Computed values

## PbSe2 (I4/mcm), +1.5% uniaxial strain along [100]
PBEsol results
lowest Γ-point phonon frequency excluding acoustic modes (imaginary reported as negative): -47.38 cm-1

## AlB2-type HfB2 (P6/mmm), +2.25% biaxial strain in (10-10), no Poisson relaxation
HSE06 results
lowest Γ-point phonon frequency excluding acoustic modes (imaginary reported as negative): 416.9 cm-1